DFT results

Crystal & Space group & Method & Hg-site bond distance averaged over the first neighbor shell [Å] \\
\hline
monoclinic SnHg$_{4}$S$_{2}$Te$_{3}$ & Cm & GGA-PBEsol & 2.937 \\